RbFeF6 [No. 166], lattice parameters set to RbRuF6 values by r²SCAN => Voigt–Reuss–Hill shear modulus 6.24 GPa, isotropic Young's modulus in the Voigt–Reuss–Hill (VRH) scheme 16.07 GPa, C11 25.30 GPa, C12 9.23 GPa, C13 3.79 GPa, C33 28.89 GPa
CuInGa4Se8 [No. 111] by GGA-PBEsol => Voigt–Reuss–Hill shear modulus 22.99 GPa, isotropic Young's modulus in the Voigt–Reuss–Hill (VRH) scheme 58.47 GPa, C11 64.77 GPa, C12 42.05 GPa, C13 28.91 GPa
Ti5Fe4Rh [No. 123] by SevenNet-0 (machine-learned potential) => Voigt–Reuss–Hill shear modulus 20.88 GPa, isotropic Young's modulus in the Voigt–Reuss–Hill (VRH) scheme 60.31 GPa, C11 251.8 GPa, C12 139.8 GPa, C13 148.5 GPa, C33 244.1 GPa
elpasolite Cs2KGaF6 by r²SCAN => Voigt–Reuss–Hill shear modulus 20.71 GPa, isotropic Young's modulus in the Voigt–Reuss–Hill (VRH) scheme 52.77 GPa, C11 75.65 GPa, C12 20.47 GPa, C44 17.08 GPa